Calculated properties

BaCu<sub>2</sub>Si (space group Pmmn, no. 59) was studied in r2SCAN, where its average DOS within approximately ±0.2 eV of the Fermi level equals 0.312 states/eV per atom.
Experiment gives MnSn2 (CuAl2 (C16) type, I4/mcm) an ordered moment of 2.36 μB (for Mn, 77 K, neutron diffraction). manganese distannide (space group I4/mmm, no. 139) was studied in WC (remark: not the ground state), where its average DOS within approximately ±0.2 eV of the Fermi level equals 0.791 states/eV per atom, its avg. Fermi velocity v<sub>F</sub> equals 5.205 10⁵ m/s, its spin polarization near the Fermi level equals -33.48 % and its largest atomic spin magnetic moment equals 3.255 Bohr magnetons.
Within LDA, IrSn<sub>2</sub> (space group Fm-3m, no. 225) ((001)-plane biaxial strain: -0.8%) is found to have an average DOS within approximately ±0.2 eV of the Fermi level of 0.453 states/eV per atom and an avg. Fermi velocity v<sub>F</sub> of 7.326 10⁵ m/s.
Mg<sub>2</sub>Ni (space group Fm-3m, no. 225) was studied in LDA, where its average DOS within approximately ±0.2 eV of the Fermi level equals 0.386 states/eV per atom and its avg. Fermi velocity v<sub>F</sub> equals 7.702 10⁵ m/s.
Sc3RhCu2Al3 (space group P-62m) was studied in AM05, where its average DOS within approximately ±0.2 eV of the Fermi level equals 0.830 states/eV per atom.
Ta<sub>3</sub>Mo<sub>5</sub> (space group Imm2, no. 44) (under an applied pressure of 8 GPa) was studied in optB88-vdW, where its average DOS within approximately ±0.2 eV of the Fermi level equals 0.484 states/eV per atom.
A15 V3Si (space group Pm-3n) (+1% uniaxial strain along [110], other dimensions held) was studied in r2SCAN, where its average DOS within approximately ±0.2 eV of the Fermi level equals 1.433 states/eV per atom, its elastic strain energy equals 0.915 meV atom⁻¹ and its uniaxial stress σ (positive in tension) equals 2.736 GPa.
Within r2SCAN, Ag<sub>6</sub>Cu (space group C2/m, no. 12) (+3.6% shear, axes [100] and [010]) (remark: doubtful) is found to have an average DOS within approximately ±0.2 eV of the Fermi level of 0.242 states/eV per atom.
Within LDA, Ag2S3 (space group Immm) is found to have an average DOS within approximately ±0.2 eV of the Fermi level of 0.407 states/eV per atom.
Within PBEsol, Mo<sub>3</sub>Co<sub>2</sub>Ni (space group P-6m2, no. 187) is found to have an average DOS within approximately ±0.2 eV of the Fermi level of 1.056 states/eV per atom, a spin polarization near the Fermi level of -9.41 % and a largest atomic spin magnetic moment of 0.485 Bohr magnetons.
Hf<sub>2</sub>In<sub>2</sub>C (space group R-3m, no. 166) (+3% biaxial strain in (0001), no Poisson relaxation) was studied in HSE06, where its average DOS within approximately ±0.2 eV of the Fermi level equals 0.287 states/eV per atom, its elastic strain energy equals 28.37 meV atom⁻¹ and its mean in-plane normal stress in the tension-positive convention equals 7.287 GPa.
HfW<sub>2</sub>CrN<sub>2</sub> (space group P4mm, no. 99) (fixed TiW<sub>2</sub>CrN<sub>2</sub> cell) was studied in r2SCAN+rVV10, where its average DOS within approximately ±0.2 eV of the Fermi level equals 0.300 states/eV per atom.